## MgMn2O4 (space group Cc, #9)
r²SCAN+U results
elastic modulus c11: 256 GPa
elastic modulus c12: 118 GPa
elastic modulus c13: 103 GPa
elastic modulus c22: 273 GPa
elastic modulus c23: 110 GPa
elastic modulus c33: 287 GPa

## Ba2NiC2 (space group P-3m1)
r²SCAN results
elastic modulus c11: 70.4 GPa
elastic modulus c12: 35.0 GPa
elastic modulus c13: 19.2 GPa
elastic modulus c33: 294 GPa
elastic modulus c44: 10.1 GPa
elastic modulus c14: -4.2 GPa

## Au3O4 (space group P21/c, #14)
r²SCAN results
elastic modulus c46: 0.8 GPa

## SrNiCuAl5 (space group Imm2, #44)
r²SCAN results
elastic modulus c11: 170 GPa
elastic modulus c12: 54.0 GPa
elastic modulus c13: 30.8 GPa
elastic modulus c22: 173 GPa
elastic modulus c23: 47.2 GPa
elastic modulus c33: 150 GPa

## FePt3 (space group Cmmm, #65)
r²SCAN results
elastic modulus c11: 397 GPa
elastic modulus c12: 196 GPa
elastic modulus c13: 139 GPa
elastic modulus c22: 339 GPa
elastic modulus c23: 203 GPa
elastic modulus c33: 389 GPa

## LaNiGeSi2 (space group I4mm, #107)
r²SCAN results
elastic modulus c11: 180 GPa
elastic modulus c12: 73.1 GPa
elastic modulus c13: 66.7 GPa
elastic modulus c33: 195 GPa
elastic modulus c44: 68.2 GPa
elastic modulus c66: 70.0 GPa

## C3H10BF4N (space group P21/m, #11)
r²SCAN+rVV10 results
elastic modulus c44: 6.2 GPa
elastic modulus c55: 9.8 GPa
elastic modulus c66: 9.0 GPa
elastic modulus c15: -1.2 GPa
elastic modulus c25: 0.5 GPa
elastic modulus c35: 3.9 GPa

## C9H4MnN2O4 (space group P21/c, #14)
r²SCAN+rVV10 results
elastic modulus c44: 13.3 GPa
elastic modulus c55: 30.0 GPa
elastic modulus c66: 29.4 GPa
elastic modulus c15: 24.4 GPa
elastic modulus c25: 7.4 GPa
elastic modulus c35: 31.7 GPa

## La2CoP (space group Amm2, #38)
r²SCAN results
elastic modulus c11: 98.5 GPa
elastic modulus c12: 49.9 GPa
elastic modulus c13: 32.9 GPa
elastic modulus c22: 105 GPa
elastic modulus c23: 40.2 GPa
elastic modulus c33: 70.5 GPa

## Ni2PdPt2 (space group C2/m, #12)
r²SCAN results
elastic modulus c44: 91.9 GPa
elastic modulus c55: 67.6 GPa
elastic modulus c66: 101 GPa
elastic modulus c15: 18.4 GPa
elastic modulus c25: -1.8 GPa
elastic modulus c35: -29.4 GPa

## Ni2VGe (space group P21/m, #11)
r²SCAN results
elastic modulus c11: 304 GPa
elastic modulus c12: 137 GPa
elastic modulus c13: 102 GPa
elastic modulus c22: 263 GPa
elastic modulus c23: 156 GPa
elastic modulus c33: 163 GPa

## ordered NiGa0.25Al0.75 (space group R3, #146)
r²SCAN results
elastic modulus c11: 281 GPa
elastic modulus c12: 110 GPa
elastic modulus c13: 116 GPa
elastic modulus c33: 285 GPa
elastic modulus c44: 89.7 GPa
elastic modulus c14: 12.6 GPa

## ScNiPtCu (space group Pmmm, #47)
r²SCAN results
elastic modulus c44: 100 GPa
elastic modulus c55: 63.6 GPa
elastic modulus c66: 88.0 GPa

## TbZn3 (space group Pnma, #62)
r²SCAN results
elastic modulus c11: 108 GPa
elastic modulus c12: 60.3 GPa
elastic modulus c13: 64.0 GPa
elastic modulus c22: 150 GPa
elastic modulus c23: 44.0 GPa
elastic modulus c33: 136 GPa

## Mg5ZnIn2 (space group I4/mmm)
r²SCAN results
elastic modulus c11: 73.2 GPa
elastic modulus c12: 34.3 GPa
elastic modulus c13: 32.0 GPa
elastic modulus c33: 73.0 GPa
elastic modulus c44: 18.4 GPa
elastic modulus c66: 24.7 GPa

## Rb2ZnTiS4 (space group Fddd, #70)
r²SCAN+rVV10 results
elastic modulus c11: 78.9 GPa
elastic modulus c12: 12.5 GPa
elastic modulus c13: 10.2 GPa
elastic modulus c22: 28.3 GPa
elastic modulus c23: 11.6 GPa
elastic modulus c33: 32.7 GPa

## LaPt3Cu2 (space group P6/mmm, #191)
r²SCAN results
elastic modulus c11: 270 GPa
elastic modulus c12: 121 GPa
elastic modulus c13: 109 GPa
elastic modulus c33: 289 GPa
elastic modulus c44: 60.3 GPa

## Ca2IrPdSn4 (space group Amm2)
r²SCAN results
elastic modulus c44: 31.6 GPa
elastic modulus c55: 32.7 GPa
elastic modulus c66: 63.0 GPa

## Sc2Se2S (space group Immm, #71)
r²SCAN results
elastic modulus c44: 22.4 GPa
elastic modulus c55: 40.5 GPa
elastic modulus c66: 34.6 GPa

## BaPdSnGe2 (space group I4mm, #107)
r²SCAN results
elastic modulus c11: 109 GPa
elastic modulus c12: 54.1 GPa
elastic modulus c13: 49.6 GPa
elastic modulus c33: 107 GPa
elastic modulus c44: 37.1 GPa
elastic modulus c66: 33.2 GPa

## NbN (space group P-62m, #189)
r²SCAN results
elastic modulus c11: 516 GPa
elastic modulus c12: 209 GPa
elastic modulus c13: 153 GPa
elastic modulus c33: 640 GPa
elastic modulus c44: 179 GPa

## La2Ag2Zn (space group C2/m, #12)
r²SCAN results
elastic modulus c11: 60.7 GPa
elastic modulus c12: 46.8 GPa
elastic modulus c13: 44.3 GPa
elastic modulus c22: 83.7 GPa
elastic modulus c23: 49.3 GPa
elastic modulus c33: 65.7 GPa

## BaGaCr2O8 (space group P-3, #147)
r²SCAN+U results
elastic modulus c15: 0.3 GPa

## CaCu(SeO3)2 (space group C2/c, #15)
r²SCAN results
elastic modulus c11: 69.7 GPa
elastic modulus c12: 32.1 GPa
elastic modulus c13: 39.5 GPa
elastic modulus c22: 126 GPa
elastic modulus c23: 55.2 GPa
elastic modulus c33: 107 GPa